DFT results

According to PBEsol, hexagonal gallium nitride (GaN) (P63/mmc) has a theoretical VBM–CBM gap of 1.19 eV. When GaN (hexagonal, P63mc) is measured, the band gap is 3.4 eV.
At the PBEsol level, tetragonal K2Na2STe (P4mm) shows a theoretical VBM–CBM gap of 1.91 eV.
According to HSE06, hexagonal Sc2SbSe (P-6m2) has a theoretical VBM–CBM gap of 0.00 eV.
At the HSE06 level, monoclinic MgGe4Se5 (C2/m) shows a theoretical VBM–CBM gap of 0.79 eV.